Simulation summary

| formula | symmetry | system | method | vacuum work function [eV] |
|---|---|---|---|---|
| YI2(0001) | P-3m1 | - | r2SCAN+rVV10 | 3.22 |
| ZnRuNi6(110) | Fm-3m | - | r²SCAN | 4.49 |
| Fe3Al2 | Pmmm | (150) surface | r²SCAN | 4.53 |
| Ga2Zr(110) | Cmmm | - | r²SCAN | 4.53 |
| Mg2BaSi2(103) | I4/mmm | - | r²SCAN | 3.27 |
| W2Pb | I4/mmm | (001) surface | r²SCAN | 4.49 |
| TaUC2(110) | Pnma | - | r²SCAN | 3.46 |
| Zr2CCl2(0001) | P-3m1 | - | r²SCAN | 4.29 |
| CuPd2B(130) | Cmcm | - | r²SCAN | 5.08 |
| Pt5Sr2B2(101) | P4/mmm | - | DFT-LDA | 3.45 |
| Pa3YN4(001) | P4/nmm | - | r²SCAN | 2.16 |
| Zr3In | Pm-3n | (211) surface | r²SCAN | 3.73 |